1. CrPd3Cu2 (Cmmm): r2SCAN total magnetic moment per atom 0.0 μB per atom
2. PbYCuS3 (Pnma): r2SCAN enthalpy of formation -1.3 eV per atom
3. Y2SiI2 (P-3m1): r2SCAN+rVV10 average Bader volume of Y 16.4 Å^3, average Bader volume of Si 35.8 Å^3, average Bader volume of I 46.6 Å^3
4. calcite-type SrCO3 (R-3c): HSE06 computed energy band gap 6.6 eV
5. BaNi (R-3m): r2SCAN+rVV10 elastic constant C11 53.7 GPa, elastic constant C12 21.3 GPa, elastic constant C13 6.3 GPa, elastic constant C33 32.0 GPa, elastic constant C44 0.6 GPa, elastic constant C14 0.5 GPa
6. In7Sn2Bi3 (P2/m): r2SCAN+rVV10 volume-normalised absorption cross-section of a small spherical particle in water over 400–700 nm 5.7 μm²/μm³, volume-normalised absorption cross-section of a small spherical particle in water over 700–1350 nm 1.6 μm²/μm³
7. Li2UCl5 (Pmmn): r2SCAN+U electron DOS mass m_de 4.6 m₀, conduction band effective density of states N_c at 300 K 2.5e+20 cm^-3, gap to the next-higher conduction band in the same spin channel 0.00 eV, valence-band density-of-states effective mass 26 m₀, effective density of states for holes at T = 300 K 3.3e+21 cm^-3, valence-band separation E_v1 − E_v2 within the VBM spin channel 0.00 eV
8. K3SiPo3 (C2/m): r2SCAN+rVV10 average Bader volume of K 24.2 Å^3, average Bader volume of Si 19.5 Å^3, average Bader volume of Po 59.8 Å^3
9. Ba4RhNBr2 (P2/m): r2SCAN+rVV10 energy above hull (E_hull) 10 meV/atom, crystal binding energy relative to isolated atoms 4.10 eV per atom, density 5.46 g/cm3
10. CdSnSbP (Cc): r2SCAN+rVV10 G-modulus 24.9 GPa, Young's modulus 64.8 GPa, transverse contraction ratio 0.30, density 5.42 g/cm3, B 54.6 GPa, universal elastic anisotropy index 0.71
11. ScAm2NbO7 (Imma): HSE06 computed smallest direct gap 2.56 eV
12. Rb3Ag2CdCl9 (P-3m1): r2SCAN+rVV10 wavelength of the dip in R(λ) 460 nm, reflectivity at the dip 1 %
13. SrCa2Pd (Cmcm): r2SCAN reflectivity at 450 nm 47 %, reflectivity at 550 nm 64 %, reflectivity at 633 nm 70 %, reflectivity at 650 nm 70 %
14. K3NdTb2Te6 (C2/m): r2SCAN+rVV10 shifted to the HSE06 gap refractive index extrapolated to infinite wavelength 2.50, ε_∞ 6.27, real refractive index (589 nm) 2.82, long-wavelength Δn 0.181, Δn(589 nm) 0.333, absorption threshold for vertical transitions at α = 1 μm⁻¹ 2.76 eV
15. Ti3Mo2Co (P4/mmm): r2SCAN computed energy band gap 0.0 eV
16. YbPdAs (P-62m): r2SCAN Yb 5d partial density of states at the Fermi level per eV per Yb atom 0.28, Yb 4f partial density of states at the Fermi level per eV per Yb atom 4.12, Pd 4d partial density of states at the Fermi level per eV per Pd atom 0.51, As 4s partial density of states at the Fermi level per eV per As atom 0.022, As 4p partial density of states at the Fermi level per eV per As atom 0.46
17. WIrB4 (P-6m2): r2SCAN unscreened intraband plasma energy 4.82 eV, minimum unscreened plasma energy over polarizations 3.61 eV, solar absorptance of an opaque sample 52 %, luminous transmittance T_lum for a 10 nm thin film 30 %, width of the hyperbolic frequency range 0.00 eV, ⟨ε_2^inter⟩ (800–2500 nm) 25
18. anti-Ruddlesden-Popper Sr4Sb2O (I4/mmm): r2SCAN+rVV10 effective mass of electrons 0.26 m₀
19. BaCuCmS3 (Cmcm): r2SCAN magnitude of the Cm spin magnetic moment with spin-orbit coupling 6.47 Bohr magnetons
20. Bi3PSe3 (P21/m): r2SCAN+rVV10 effective mass of electrons 0.32 m₀
21. Fr2CuO2 (I4/mmm): r2SCAN+rVV10 enthalpy of formation -1.1 eV per atom
22. Cs2TeI2Br4 (I4/mmm): r2SCAN+rVV10 shifted to the HSE06 gap refractive index extrapolated to infinite wavelength 2.31, ε_∞ 5.35, real refractive index (589 nm) 2.68, long-wavelength Δn 0.253, Δn(589 nm) 0.557, absorption threshold for vertical transitions at α = 1 μm⁻¹ 2.46 eV
23. NH4Co(HCO2)Cl2 (C2/c): r2SCAN+U+rVV10 electron DOS mass m_de 16 m₀, conduction band effective density of states N_c at 300 K 1.7e+21 cm^-3, gap to the next-higher conduction band in the same spin channel 0.78 eV, hole effective mass m_h* 3.9 m₀, valence-band density-of-states effective mass 5.2 m₀, effective density of states for holes at T = 300 K 3e+20 cm^-3
24. MnNi2Rh (I-4m2): r2SCAN maximum ρλ over the transport axes 11.5 ×10⁻¹⁶ Ω m²
25. AuSb2As (R-3m): r2SCAN ω_p 9.00 eV, root-mean-square Fermi velocity 13.2 ×10⁵ m/s, ρ_0λ product 8.53 ×10⁻¹⁶ Ω m², ω_p,min 8.95 eV, maximum plasma frequency 9.11 eV, resistivity–mean free path product along the best axis 8.49 ×10⁻¹⁶ Ω m²
26. RbAgNpCl6 (P-31c): r2SCAN+rVV10 cell volume per atom 33 A^3/atom
27. AlH4 (P-31m): HSE06 computed energy band gap 5.2 eV
28. La5AuSi2 (I4/mcm): r2SCAN G-modulus 16.1 GPa, Young's modulus 43.7 GPa, transverse contraction ratio 0.36, density 6.78 g/cm3, B 48.2 GPa, universal elastic anisotropy index 0.50
29. MgRu2O6 (P-31m): r2SCAN Ru NQCC (absolute value) 13.7 MHz, highest ν_NQR(Ru) 4.11 MHz, V_zz at the O nucleus -5.11 ×10²¹ V/m², asymmetry parameter η of the O EFG tensor 0.41, O NQCC (absolute value) 3.17 MHz, highest ν_NQR(O) 0.921 MHz
30. SrCa3IrO6 (C2): r2SCAN elastic constant C46 11.5 GPa
31. SrCu2As2 (P4/nmm): r2SCAN incompressibility 83 GPa
32. PdPt2Te2 (P-1): r2SCAN average Pd Bader charge -0.14 e, average Pt Bader charge -0.39 e, average Te Bader charge 0.45 e